Relaxed structures from a DFT study of these cases:
- an O vacancy with added N near the interface of amorphous Al2O3 on β-Ga2O3(-201)
- an O vacancy near the interface of amorphous Al2O3 on β-Ga2O3(-201)

They can include metastable forms and reference structures, such as a clean host or a free molecule. Learned potentials proposed many of the starting structures, and made any amorphous part.

A periodic cell (Al48Ga60NO161, charge +2, net moment 1 μB), relaxed in HSE06:
270
Lattice="10.5862 0 0 0.3246 10.5813 0 0 0 25.3893" pbc="T T T"
Al 0.496 9.936 0.031
Al 9.596 5.87 0.063
Ga 5.963 8.667 0.184
Ga 7.763 0.145 0.325
Ga 3.66 6.695 0.27
Ga 9.798 2.426 0.447
Ga 1.639 4.336 0.364
O 3.338 4.891 0.82
O 6.893 1.738 0.943
O 5.418 6.984 0.859
O 9.512 0.588 1.028
O 0.951 2.745 1.007
O 0.424 5.642 1.146
O 7.559 9.145 1.077
O 4.764 10.014 1.065
O 3.89 1.919 1.268
O 6.065 4.18 1.272
O 8.375 6.298 1.264
O 2.582 7.744 1.304
O 10.47 8.591 1.333
O 1.812 10.488 1.316
O 8.797 3.573 1.48
Ga 1.993 1.671 2.218
Ga 4.253 3.862 2.174
Ga 6.377 5.988 2.183
Ga 8.636 8.098 2.246
Ga 3.144 9.316 2.203
Ga 1.017 7.244 2.294
Ga 4.885 0.836 2.531
Ga 7.264 2.988 2.479
Ga 9.337 5.068 2.591
Ga 10.784 10.166 2.611
O 2.698 3.254 3.154
O 4.854 5.383 3.216
O 7.065 7.461 3.223
O 3.209 0.418 3.332
O 5.497 2.542 3.308
O 9.869 6.811 3.325
O 0.528 1.162 3.406
O 7.596 4.733 3.401
O 4.25 8.256 3.429
O 1.446 8.902 3.421
O 9.197 9.557 3.423
O 2.047 6.088 3.466
O 6.413 10.335 3.459
O 8.289 1.83 3.566
O 10.496 3.987 3.591
Ga 3.725 6.588 4.04
Ga 1.625 4.418 4.106
Ga 5.931 8.633 4.066
Ga 7.738 0.189 4.168
Ga 9.958 2.333 4.177
Ga 3.152 0.546 5.222
Ga 5.361 2.68 5.209
Ga 9.738 6.92 5.21
Ga 7.528 4.811 5.272
Ga 1.349 8.992 5.277
O 4.875 0.981 5.681
O 7.06 3.104 5.735
O 9.248 5.229 5.733
O 0.845 7.311 5.76
O 3.044 9.445 5.759
O 4.202 3.871 5.942
O 3.643 6.653 5.915
O 5.836 8.765 5.922
O 7.653 0.298 5.997
O 2.017 1.754 5.967
O 9.839 2.42 6.01
O 1.477 4.52 5.958
O 6.377 6.007 5.977
O 8.578 8.099 5.969
O 10.761 10.208 5.983
Ga 0.469 1.167 7.011
Ga 8.077 2.059 7.039
Ga 2.654 3.285 6.991
Ga 10.265 4.171 7.021
Ga 4.827 5.412 6.973
Ga 1.877 6.267 7.004
Ga 7.026 7.53 6.993
Ga 4.066 8.386 6.997
Ga 9.205 9.626 7.006
Ga 6.227 10.518 6.998
O 9.286 0.803 8.014
O 6.507 1.485 7.991
O 0.891 2.924 8.008
O 8.695 3.608 8.007
O 3.089 5.044 8.003
O 0.317 5.695 8.005
O 5.259 7.162 7.999
O 2.498 7.814 7.982
O 7.435 9.264 8.005
O 4.678 9.942 7.974
O 1.52 0.086 8.215
O 3.703 2.21 8.198
O 5.876 4.34 8.211
O 8.069 6.446 8.218
O 10.25 8.546 8.22
Ga 3.207 0.54 8.783
Ga 5.374 2.675 8.803
Ga 7.552 4.791 8.822
Ga 9.754 6.878 8.812
Ga 1.352 8.991 8.793
Ga 9.196 0.901 9.882
Ga 0.79 3.034 9.877
Ga 2.985 5.14 9.882
Ga 5.176 7.245 9.872
Ga 7.35 9.354 9.876
O 0.31 1.344 10.41
O 2.496 3.453 10.405
O 4.68 5.572 10.436
O 6.869 7.672 10.43
O 9.043 9.796 10.42
O 3.12 0.633 10.634
O 8.04 2.101 10.643
O 10.217 4.226 10.641
O 4.006 8.429 10.625
O 1.254 9.084 10.645
O 6.188 10.56 10.62
O 5.293 2.763 10.66
O 7.471 4.884 10.682
O 1.829 6.325 10.669
O 9.667 6.978 10.671
Ga 1.352 0.267 11.644
Ga 6.481 1.517 11.644
Ga 4.641 9.971 11.623
Ga 3.532 2.398 11.678
Ga 8.668 3.646 11.661
Ga 5.699 4.516 11.722
Ga 0.262 5.75 11.687
Ga 7.893 6.614 11.727
Ga 2.458 7.856 11.659
Ga 10.086 8.722 11.678
O 1.984 1.796 12.642
O 10.702 10.276 12.63
O 4.738 1.156 12.718
O 6.928 3.278 12.741
O 4.127 3.945 12.664
O 6.324 6.052 12.709
O 8.526 8.161 12.662
O 2.881 9.594 12.664
O 7.516 0.439 12.844
O 9.711 2.572 12.844
O 9.116 5.386 12.784
O 0.686 7.51 12.777
O 5.677 8.897 12.834
O 1.301 4.664 12.857
O 3.464 6.825 12.947
Ga 9.215 0.893 13.34
Ga 0.822 2.989 13.387
Ga 7.363 9.339 13.393
Ga 2.969 5.133 13.458
Ga 5.159 7.255 13.457
Al 2.815 9.685 14.428
Al 4.691 1.173 14.516
Al 6.89 3.34 14.532
Al 9.148 5.434 14.605
Al 0.575 7.585 14.583
O 6.316 1.721 15.024
O 4.468 10.118 14.951
O 1.315 0.186 15.142
O 8.542 3.813 15.113
O 0.198 5.92 15.116
O 2.189 8.176 15.129
O 9.101 0.957 15.185
O 0.756 2.861 15.217
O 5.672 4.484 15.215
O 7.28 9.455 15.238
O 3.549 2.274 15.344
O 2.887 4.996 15.266
O 8.026 6.624 15.314
O 5.348 7.336 15.303
O 9.999 8.702 15.366
Al 6.44 6.028 15.902
Al 1.894 1.665 15.967
Al 7.332 0.599 16.09
Al 4.076 3.854 16.097
Al 5.584 9.01 16.145
Al 10.505 10.292 16.141
Al 9.674 2.653 16.205
Al 1.377 5.089 16.428
Al 8.478 8.243 16.385
Al 2.384 8.221 16.915
O 5.69 0.064 17.079
O 0.149 1.286 17.116
O 8.015 2.139 17.158
O 10.499 4.101 17.178
O 8.774 10.142 17.203
O 1.532 6.712 17.329
O 6.778 8.037 17.307
O 3.972 8.989 17.26
O 2.677 4.133 17.437
O 6.926 5.204 17.383
O 1.06 9.336 17.41
O 2.668 0.975 17.497
O 5.111 3.462 17.681
O 9.323 7.143 17.677
Al 4.141 0.087 17.917
Al 6.982 3.376 18.084
Al 1.176 0.292 18.163
Al 8.198 5.922 18.332
Al 0.336 7.365 18.618
Al 7.859 0.603 18.734
Al 3.834 4.082 18.727
Al 10.205 4.059 18.893
O 8.46 4.242 18.978
Al 6.663 8.303 19.055
O 6.657 1.922 19.212
O 10.687 5.697 19.543
O 2.142 7.799 19.621
O 7.6 9.66 19.641
O 4.394 0.436 19.679
O 4.233 5.529 19.663
O 7.477 6.819 19.682
O 4.972 8.352 19.706
O 1.302 0.015 19.836
O 0.448 2.808 19.843
O 9.204 0.691 19.875
O 10.333 8.521 19.887
O 3.488 2.938 20.044
Al 3.682 7.152 20.074
Al 5.245 2.048 20.293
Al 0.161 1.078 20.667
Al 1.912 3.082 20.803
Al 1.294 8.944 20.805
Al 9.075 9.576 20.766
Al 4.441 9.698 20.803
O 5.835 3.707 21.039
Al 5.043 5.295 21.345
Al 0.304 5.822 21.275
Al 7.959 6.539 21.338
O 1.615 4.645 21.658
O 4.128 6.874 21.778
O 2.931 9.386 21.761
O 10.677 10.196 21.809
O 1.443 1.804 21.903
O 9.19 5.292 21.859
O 8.631 8.048 21.902
O 5.444 1.469 22.004
O 0.899 7.311 21.992
O 6.431 6.233 22.099
O 5.565 9.329 22.117
O 8.232 10.537 22.261
Al 6.243 0.067 22.721
O 4.245 4.43 22.749
Al 5.528 3.133 22.774
Al 5.478 7.641 22.832
O 9.163 2.373 22.911
Al 8.715 4.116 23.147
Al 9.431 0.332 23.17
Al 2.601 4.733 23.151
Al 1.761 1.658 23.634
Al 3.1 9.37 23.551
O 7.041 3.812 23.699
Al 0.961 7.343 23.726
Al 8.581 8.255 23.653
O 6.886 7.975 24.025
O 3.105 0.493 24.056
O 2.016 3.364 24.101
O 0.362 0.78 24.216
N 8.829 1.881 24.159
O 2.113 6.063 24.23
O 9.851 7.111 24.248
O 4.259 8.123 24.204
O 1.542 8.887 24.278
O 5.069 2.481 24.409
O 9.36 9.667 24.417
O 6.035 0.029 24.506
O 9.723 4.431 24.512
Al 4.481 0.947 25.163
Al 6.429 3.154 25.269

A periodic cell (Al48Ga60NO161, charge +2, net moment 1 μB), relaxed in HSE06:
270
Lattice="10.5862 0 0 0.3246 10.5813 0 0 0 25.3893" pbc="T T T"
Al 0.4 9.997 0.01
Al 6.329 2.83 0.156
Ga 5.896 8.61 0.152
Ga 3.611 6.66 0.256
Ga 7.675 0.075 0.393
Ga 9.835 2.393 0.355
Ga 1.655 4.284 0.42
O 5.387 6.91 0.812
O 3.325 4.872 0.872
O 9.398 0.622 1.009
O 7.521 9.038 1.046
O 4.72 9.97 1.042
O 0.95 2.716 1.052
O 0.371 5.568 1.062
O 8.36 6.17 1.182
O 6.622 1.458 1.287
O 3.871 1.904 1.261
O 6.046 4.087 1.325
O 2.543 7.74 1.275
O 10.423 8.6 1.301
O 1.742 10.487 1.302
O 8.744 3.442 1.445
Ga 2 1.639 2.239
Ga 4.23 3.847 2.243
Ga 6.36 5.944 2.152
Ga 8.631 8.041 2.215
Ga 3.135 9.306 2.182
Ga 0.986 7.233 2.261
Ga 4.971 0.828 2.487
Ga 9.326 5.007 2.505
Ga 7.256 2.957 2.619
Ga 10.778 10.135 2.615
O 2.678 3.23 3.185
O 4.852 5.376 3.227
O 7.058 7.406 3.186
O 3.233 0.398 3.297
O 9.853 6.775 3.266
O 0.526 1.121 3.421
O 5.459 2.547 3.38
O 7.612 4.7 3.402
O 2.023 6.062 3.424
O 4.24 8.223 3.398
O 1.433 8.872 3.404
O 9.181 9.52 3.395
O 6.405 10.279 3.489
O 8.294 1.783 3.623
O 10.472 3.959 3.559
Ga 3.695 6.573 4.03
Ga 1.59 4.408 4.103
Ga 5.92 8.578 4.056
Ga 7.731 0.129 4.186
Ga 9.969 2.304 4.187
Ga 3.154 0.531 5.192
Ga 9.728 6.904 5.172
Ga 5.347 2.659 5.265
Ga 7.53 4.797 5.281
Ga 1.344 8.976 5.27
O 4.867 0.953 5.7
O 7.061 3.09 5.742
O 9.252 5.218 5.719
O 0.835 7.289 5.726
O 3.043 9.429 5.733
O 3.625 6.636 5.901
O 8.572 8.083 5.946
O 5.826 8.729 5.914
O 7.649 0.272 6.009
O 2.02 1.736 5.957
O 9.846 2.41 6.015
O 4.19 3.863 5.961
O 1.463 4.508 5.95
O 6.37 5.989 5.972
O 10.754 10.192 5.974
Ga 0.472 1.152 7.007
Ga 8.078 2.044 7.046
Ga 2.645 3.271 6.995
Ga 10.263 4.162 7.021
Ga 4.817 5.404 6.981
Ga 1.865 6.257 6.995
Ga 7.021 7.513 6.986
Ga 4.059 8.373 6.984
Ga 9.202 9.607 7.005
Ga 6.223 10.497 7.005
O 9.288 0.791 8.012
O 6.503 1.472 7.99
O 0.894 2.916 8.005
O 8.693 3.6 8.004
O 3.077 5.04 8.002
O 0.311 5.688 7.999
O 5.248 7.144 7.994
O 2.484 7.809 7.96
O 7.431 9.243 8.001
O 4.674 9.918 7.973
O 1.521 0.072 8.206
O 3.702 2.196 8.197
O 5.874 4.326 8.21
O 8.066 6.432 8.209
O 10.248 8.532 8.209
Ga 3.208 0.525 8.78
Ga 5.372 2.663 8.808
Ga 7.548 4.781 8.824
Ga 9.748 6.867 8.811
Ga 1.348 8.982 8.791
Ga 9.196 0.898 9.883
Ga 0.791 3.032 9.877
Ga 2.981 5.14 9.883
Ga 5.172 7.241 9.871
Ga 7.348 9.349 9.877
O 0.312 1.34 10.401
O 2.498 3.451 10.402
O 4.679 5.568 10.432
O 6.868 7.666 10.423
O 9.044 9.791 10.41
O 3.121 0.629 10.63
O 8.038 2.101 10.636
O 10.215 4.228 10.634
O 4.004 8.428 10.62
O 1.253 9.082 10.64
O 6.188 10.559 10.616
O 5.293 2.76 10.661
O 7.472 4.884 10.681
O 1.827 6.327 10.667
O 9.666 6.978 10.667
Ga 1.353 0.268 11.639
Ga 6.482 1.516 11.647
Ga 4.642 9.97 11.624
Ga 3.535 2.397 11.677
Ga 8.668 3.645 11.659
Ga 5.7 4.518 11.724
Ga 0.26 5.752 11.687
Ga 7.892 6.616 11.728
Ga 2.457 7.858 11.662
Ga 10.086 8.723 11.677
O 1.985 1.797 12.635
O 10.702 10.28 12.623
O 4.739 1.159 12.717
O 6.933 3.284 12.738
O 4.128 3.946 12.662
O 6.323 6.056 12.706
O 8.525 8.165 12.659
O 2.882 9.598 12.661
O 7.52 0.437 12.838
O 9.714 2.57 12.833
O 1.301 4.664 12.849
O 9.122 5.396 12.78
O 0.689 7.52 12.778
O 5.679 8.897 12.832
O 3.467 6.829 12.946
Ga 9.217 0.893 13.343
Ga 0.823 2.988 13.385
Ga 7.363 9.341 13.398
Ga 2.966 5.136 13.451
Ga 5.161 7.257 13.467
Al 2.818 9.704 14.426
Al 4.693 1.186 14.519
Al 6.902 3.356 14.532
Al 9.162 5.454 14.604
Al 0.585 7.608 14.588
O 4.47 10.13 14.947
O 6.321 1.736 15.011
O 1.315 0.196 15.147
O 8.557 3.833 15.1
O 0.213 5.943 15.113
O 2.195 8.201 15.135
O 9.103 0.962 15.182
O 0.756 2.861 15.208
O 5.687 4.504 15.215
O 7.284 9.463 15.241
O 2.893 5.005 15.256
O 8.04 6.642 15.317
O 5.361 7.347 15.31
O 3.551 2.281 15.357
O 10.012 8.72 15.381
Al 6.459 6.044 15.915
Al 1.886 1.671 15.983
Al 7.337 0.622 16.088
Al 4.088 3.871 16.092
Al 9.681 2.677 16.2
Al 5.595 9.022 16.153
Al 10.518 10.315 16.153
Al 1.399 5.13 16.431
Al 8.486 8.263 16.397
Al 2.387 8.272 16.924
O 5.688 0.088 17.066
O 0.141 1.319 17.115
O 8.019 2.171 17.126
O 10.53 4.129 17.163
O 8.765 10.155 17.203
O 1.548 6.757 17.325
O 6.785 8.044 17.323
O 3.986 9.008 17.257
O 2.71 4.184 17.44
O 6.954 5.218 17.393
O 1.065 9.383 17.449
O 2.643 0.991 17.521
O 5.14 3.481 17.666
O 9.334 7.167 17.687
Al 4.13 0.105 17.897
Al 7.011 3.384 18.074
Al 1.129 0.359 18.236
Al 8.229 5.93 18.346
Al 0.356 7.406 18.615
Al 7.853 0.577 18.745
Al 3.878 4.115 18.714
Al 10.261 4.09 18.883
O 8.509 4.247 18.975
Al 6.679 8.279 19.081
O 6.668 1.922 19.199
O 10.759 5.73 19.508
O 2.17 7.852 19.643
O 4.4 0.426 19.653
O 4.268 5.539 19.685
O 7.51 6.8 19.718
O 4.988 8.34 19.722
O 7.602 9.644 19.658
O 9.211 0.659 19.839
O 0.519 2.864 19.839
O 1.235 0.128 19.912
O 10.352 8.53 19.9
O 3.551 2.944 20.002
Al 3.693 7.159 20.101
Al 5.237 2.03 20.257
Al 0.041 1.246 20.793
Al 1.995 3.07 20.792
Al 1.297 9.049 20.801
Al 9.104 9.586 20.763
Al 4.456 9.707 20.796
O 5.847 3.676 21.059
Al 0.41 5.857 21.23
Al 5.09 5.282 21.361
Al 8.028 6.502 21.375
O 1.7 4.661 21.649
O 9.324 5.251 21.8
O 4.165 6.853 21.803
O 2.954 9.405 21.762
O 1.657 1.812 21.923
O 8.643 8.056 21.915
O 10.676 10.183 21.853
O 5.352 1.42 21.982
O 0.938 7.325 22.01
O 6.485 6.193 22.138
O 5.585 9.316 22.101
O 9.647 2.164 22.181
O 7.872 0.031 22.258
Al 6.219 0.064 22.721
Al 5.489 3.046 22.74
Al 9.161 3.726 22.77
O 4.303 4.424 22.794
Al 5.505 7.641 22.822
Al 9.41 0.549 23.043
Al 2.651 4.777 23.161
O 7.423 3.269 23.296
Al 3.073 9.396 23.544
Al 1.722 1.74 23.65
Al 0.958 7.383 23.736
Al 8.598 8.31 23.654
O 6.896 8.002 24.013
O 3.007 0.515 24.104
O 2.025 3.432 24.133
O 2.186 6.144 24.225
O 9.836 7.088 24.247
O 4.269 8.179 24.198
O 0.174 1.071 24.311
O 1.473 8.982 24.252
O 5.079 2.478 24.412
N 7.782 2.517 24.402
O 9.766 4.201 24.389
O 9.321 9.815 24.364
O 6.008 0.055 24.517
Al 4.402 0.903 25.171
Al 9.553 5.709 25.315

A periodic cell (Al48Ga60NO161, charge +1), relaxed in HSE06:
270
Lattice="10.5862 0 0 0.3246 10.5813 0 0 0 25.3893" pbc="T T T"
Al 9.592 5.831 0.022
Ga 5.971 8.705 0.135
Al 0.461 9.947 0.054
Ga 3.659 6.695 0.248
Ga 7.768 0.22 0.313
Ga 1.637 4.291 0.425
Ga 9.794 2.316 0.468
O 3.342 4.886 0.796
O 5.428 6.992 0.799
O 0.948 2.701 1.035
O 7.591 9.153 1.01
O 9.541 0.501 1.144
O 0.416 5.608 1.125
O 4.75 10.007 1.07
O 6.669 1.546 1.211
O 3.859 1.939 1.243
O 6.151 4.103 1.215
O 8.374 6.251 1.237
O 2.595 7.742 1.299
O 10.474 8.541 1.328
O 1.824 10.471 1.317
O 8.827 3.493 1.546
Ga 4.297 3.83 2.109
Ga 6.415 5.964 2.087
Ga 2.045 1.65 2.228
Ga 8.649 8.103 2.202
Ga 3.191 9.327 2.176
Ga 1.027 7.238 2.282
Ga 5.033 0.858 2.424
Ga 7.251 2.975 2.511
Ga 9.346 5.033 2.575
Ga 10.804 10.158 2.635
O 2.72 3.267 3.137
O 4.884 5.379 3.139
O 7.076 7.452 3.167
O 3.288 0.429 3.299
O 5.482 2.571 3.339
O 9.878 6.781 3.308
O 7.611 4.725 3.409
O 4.263 8.248 3.427
O 1.459 8.889 3.421
O 0.579 1.143 3.45
O 2.06 6.085 3.459
O 9.221 9.513 3.451
O 6.43 10.321 3.493
O 8.298 1.822 3.617
O 10.514 3.988 3.615
Ga 3.758 6.565 3.996
Ga 5.951 8.614 4.039
Ga 1.649 4.411 4.095
Ga 7.763 0.162 4.167
Ga 9.983 2.322 4.167
Ga 3.185 0.545 5.169
Ga 5.37 2.675 5.211
Ga 9.75 6.913 5.18
Ga 7.544 4.803 5.263
Ga 1.371 8.984 5.267
O 4.887 0.984 5.714
O 7.064 3.107 5.764
O 9.256 5.234 5.75
O 0.85 7.309 5.761
O 3.06 9.457 5.755
O 3.661 6.642 5.891
O 5.851 8.749 5.914
O 7.672 0.285 6.007
O 2.053 1.739 5.971
O 9.862 2.415 6.013
O 4.218 3.868 5.955
O 1.496 4.516 5.956
O 6.394 5.997 5.981
O 8.598 8.084 5.975
O 10.784 10.193 5.995
Ga 0.495 1.159 6.995
Ga 8.096 2.051 7.032
Ga 2.672 3.276 6.984
Ga 10.282 4.165 7.01
Ga 4.84 5.41 6.966
Ga 1.892 6.26 6.984
Ga 7.04 7.523 6.982
Ga 4.086 8.383 6.967
Ga 9.222 9.617 7
Ga 6.243 10.511 6.991
O 9.304 0.797 8.016
O 6.531 1.473 8.008
O 0.911 2.921 8.006
O 8.717 3.598 8.019
O 3.102 5.047 8.003
O 0.337 5.686 8.012
O 5.268 7.156 7.994
O 2.515 7.811 7.968
O 7.446 9.255 8.005
O 4.7 9.926 7.982
O 1.532 0.087 8.226
O 3.714 2.213 8.215
O 5.885 4.342 8.224
O 8.076 6.445 8.23
O 10.26 8.545 8.232
Ga 3.226 0.532 8.771
Ga 5.393 2.669 8.798
Ga 7.567 4.784 8.816
Ga 9.768 6.871 8.803
Ga 1.369 8.986 8.782
Ga 9.202 0.904 9.874
Ga 0.796 3.037 9.867
Ga 2.989 5.146 9.874
Ga 5.179 7.249 9.86
Ga 7.354 9.357 9.868
O 0.311 1.353 10.418
O 2.496 3.463 10.414
O 4.68 5.582 10.444
O 6.867 7.68 10.437
O 9.043 9.804 10.426
O 3.126 0.635 10.632
O 10.225 4.226 10.648
O 4.012 8.43 10.63
O 1.26 9.086 10.642
O 6.195 10.561 10.626
O 8.048 2.101 10.651
O 5.3 2.766 10.662
O 7.477 4.886 10.683
O 1.835 6.328 10.675
O 9.672 6.98 10.67
Ga 1.357 0.271 11.637
Ga 6.485 1.52 11.645
Ga 4.644 9.976 11.622
Ga 3.536 2.403 11.671
Ga 8.672 3.649 11.661
Ga 5.703 4.52 11.716
Ga 0.266 5.754 11.686
Ga 7.896 6.618 11.72
Ga 2.461 7.862 11.659
Ga 10.089 8.726 11.671
O 1.987 1.801 12.643
O 10.705 10.28 12.631
O 4.738 1.162 12.718
O 6.93 3.284 12.744
O 4.13 3.95 12.666
O 6.328 6.056 12.711
O 8.529 8.165 12.664
O 2.881 9.6 12.667
O 9.118 5.394 12.785
O 0.685 7.518 12.781
O 5.679 8.906 12.841
O 7.517 0.444 12.852
O 9.711 2.578 12.852
O 1.301 4.672 12.865
O 3.464 6.833 12.953
Ga 9.218 0.896 13.342
Ga 0.824 2.995 13.388
Ga 7.367 9.342 13.398
Ga 2.972 5.139 13.46
Ga 5.162 7.26 13.455
Al 2.806 9.698 14.431
Al 4.684 1.184 14.514
Al 6.885 3.35 14.533
Al 9.141 5.447 14.604
Al 0.566 7.6 14.585
O 6.309 1.731 15.023
O 4.46 10.13 14.952
O 1.309 0.206 15.141
O 8.537 3.828 15.11
O 0.19 5.935 15.119
O 2.176 8.191 15.136
O 9.095 0.966 15.188
O 0.75 2.883 15.222
O 5.666 4.492 15.218
O 7.277 9.464 15.245
O 3.543 2.286 15.341
O 2.885 5.013 15.27
O 8.02 6.635 15.319
O 5.345 7.346 15.303
O 9.99 8.715 15.375
Al 6.434 6.036 15.905
Al 1.887 1.684 15.97
Al 7.325 0.617 16.098
Al 4.066 3.866 16.102
Al 5.578 9.019 16.148
Al 10.498 10.308 16.148
Al 9.66 2.672 16.212
Al 1.364 5.1 16.431
Al 8.469 8.255 16.399
Al 2.367 8.235 16.925
O 5.679 0.077 17.076
O 0.138 1.306 17.121
O 7.996 2.164 17.145
O 10.482 4.121 17.188
O 8.76 10.159 17.216
O 1.516 6.724 17.338
O 6.766 8.049 17.317
O 3.959 9.003 17.254
O 2.652 4.126 17.429
O 6.914 5.214 17.385
O 1.053 9.364 17.408
O 2.659 0.991 17.496
O 5.087 3.476 17.687
O 9.314 7.155 17.687
Al 4.131 0.099 17.913
Al 6.963 3.383 18.09
Al 1.167 0.316 18.169
Al 8.188 5.929 18.339
Al 0.324 7.376 18.647
Al 3.796 4.076 18.734
Al 7.827 0.592 18.759
Al 10.186 4.076 18.906
O 8.442 4.245 18.979
Al 6.641 8.29 19.073
O 6.631 1.921 19.204
O 10.654 5.716 19.57
O 2.108 7.826 19.612
O 4.371 0.444 19.671
O 4.175 5.535 19.652
O 7.467 6.813 19.688
O 4.937 8.348 19.694
O 7.577 9.652 19.653
O 1.277 0.041 19.843
O 9.156 0.716 19.91
O 0.422 2.822 19.851
O 10.317 8.563 19.889
O 3.433 2.934 20.047
Al 3.639 7.156 20.075
Al 5.223 2.062 20.303
Al 0.13 1.088 20.673
Al 1.873 3.102 20.836
Al 1.267 8.96 20.822
Al 9.043 9.565 20.802
Al 4.407 9.703 20.787
O 5.784 3.72 21.006
Al 4.988 5.298 21.34
Al 0.245 5.824 21.316
Al 7.929 6.497 21.356
O 1.571 4.662 21.682
O 4.064 6.877 21.774
O 2.899 9.41 21.754
O 10.639 10.251 21.839
O 1.356 1.842 21.941
O 9.147 5.221 21.868
O 8.65 7.998 21.885
O 5.436 1.486 21.999
O 6.365 6.263 22.048
O 0.867 7.331 21.99
O 5.53 9.336 22.084
O 8.181 10.45 22.305
Al 6.188 0.065 22.734
O 4.188 4.412 22.727
Al 5.518 3.168 22.792
Al 5.446 7.655 22.817
Al 9.369 0.425 23.192
O 8.767 2.178 23.22
Al 8.639 4.013 23.172
Al 2.569 4.769 23.173
O 6.942 3.989 23.628
Al 8.581 8.293 23.633
Al 3.084 9.409 23.55
Al 1.689 1.702 23.68
Al 0.951 7.386 23.732
O 6.883 7.983 23.974
O 3.043 0.542 24.058
O 1.985 3.401 24.124
O 2.13 6.133 24.215
O 9.842 7.115 24.242
O 4.24 8.158 24.177
O 0.241 0.918 24.297
O 1.514 8.951 24.26
O 5.173 2.446 24.415
O 9.395 9.697 24.399
O 9.701 4.378 24.485
O 6.236 10.544 24.494
N 8.281 1.961 24.641
Al 4.459 0.971 25.15
Al 6.66 3.01 25.199
